Calculated properties

Within DFT (PBEsol), a (001)-oriented film of Y4Ga2N (about 15 Å thick (on the ordered crystal's own axes), with Dy for the outermost Y) is found to have an average DOS within approximately ±0.2 eV of the Fermi level of 1.663 states/eV per atom, a spin polarization near the Fermi level of -72.22 % and a maximum local spin moment of 4.527 μB.

The (11-20) surface plane of Hf2ZrNbN4 in P-6m2, No. 187 (4.6 Å film) was studied in HISS, where its average DOS within approximately ±0.2 eV of the Fermi level equals 0.515 states/eV per atom.

Within HISS, the (11-20) surface of YAgAl4Ge2 in R-3m (8.4 Å film) is found to have an average DOS within approximately ±0.2 eV of the Fermi level of 0.245 states/eV per atom.

The (110) surface plane of Ag3CuAl2 in P4mm, No. 99 (10.7 Å film) was studied in DFT (LDA), where its average DOS within approximately ±0.2 eV of the Fermi level equals 0.317 states/eV per atom.